At the optB88-vdW//rev-vdW-DF2 level, OH adsorbed at Rh(111) with 2.5 nm⁻² of pre-adsorbed Me-amd (1.57 nm² cell, Me-amd: N,N'-dimethylacetamidinate) (remark: the same calculation in rev-vdW-DF2 missed its lab check on clean surfaces; the clean surface's cell may differ in width) shows a ΔE_ads relative to the clean surface (positive = weaker adsorption) of -0.08 eV.
At the RPBE//rev-vdW-DF2 level, atomic H adsorbed on Al/Sc-terminated Al3Sc(111) precovered with 2.5 (MeCp) per nm² (2.03 nm² cell) (remark: the same calculation in rev-vdW-DF2 missed its lab check on clean surfaces; the surface itself rearranges; may include a further rebuilding of the surface; the clean surface's cell may differ in width) shows a ΔE_ads relative to the clean surface (positive = weaker adsorption) of 0.07 eV.
According to rev-vdW-DF2, CH₃C(O)CC(CH₃)O* on O-precovered Mo(110), 11.4 O nm⁻² (surface cell area 1.75 nm²) (remark: this method missed its lab check on clean surfaces; the layer has a lower arrangement that the search missed; the clean surface's cell may differ in width) has a ΔE_ads relative to the clean surface (positive = weaker adsorption) of 1.37 eV.
At the r²SCAN+rVV10//rev-vdW-DF2 level, SiH₂I* on acac-precovered CoSi(100) (mixed Co–Si termination, 2.6 acac ligands/nm²) (1.56 nm² cell, acac: acetylacetonate) (remark: the same calculation in rev-vdW-DF2 missed its lab check on clean surfaces; the slab's lower magnetic state isn't used; the clean surface's cell may differ in width) shows a ΔE_ads relative to the clean surface (positive = weaker adsorption) of 1.60 eV.